DFT (PBE) gives the α-Ti (11-20) surface [P63/mmc] (7.3 Å thick film) (remark: doubtful) a density of states within about 0.2 eV of the Fermi energy of 1.134 states/eV per atom.

RPBE gives a film with its surfaces parallel to the (100) planes of Ti2Mo3 (film thickness ~13 Å, {211}-oriented with respect to the parent cubic axes, Ta in place of the outermost Ti) (remark: doubtful) a density of states within about 0.2 eV of the Fermi energy of 0.840 states/eV per atom.

DFT (PBEsol) predicts that the (010) surface of NiGe [Pmmn] (5.0 Å film) has a density of states within about 0.2 eV of the Fermi energy of 0.423 states/eV per atom.

DFT (PBEsol) gives the orthorhombic NbWO4 (010) surface [Cmmm] (3.5 Å thick film) a density of states within about 0.2 eV of the Fermi energy of 0.635 states/eV per atom.